Computed values

[r2SCAN molecular dynamics] monolayer MoS₂ with F substituting for S at 2.9 per nm², recoil ejection of MoF from the surface, kick along the outward normal to the group MoF as a whole with ligands that it shared with its neighbours, which has 5 Mo-S and 1 F-Mo bonds to the surface and whose Mo lies 1.53 Å below the highest atom, 1.40 nm² cell at 0 K, one trajectory after a recoil of 14.24 eV: maximum displacement magnitude among slab atoms when the MoF has just cleared the surface = 0.69 Å